According to GGA-PBEsol, the (001) surface of Ir2SbAsS2 [P21] (5.9 Å film) has an E_vac − E_VBM of 4.92 eV. According to GGA-PBE, a slab cut parallel to the (110) plane of Hf2PtCu (thickness ~9 Å, Au replacing the outermost Cu atoms) has an average DOS within approximately ±0.2 eV of the Fermi level of 0.848 states/eV per atom. According to HSEsol, the Al5P3As2(100) surface [Imm2, No. 44] (7.9 Å thin film) has a calculated minimum direct band gap of 1.986 eV. At the r²SCAN level, HfTi2ZrO8 [P422, No. 89] shows a heat of formation of -3.58 eV atom⁻¹.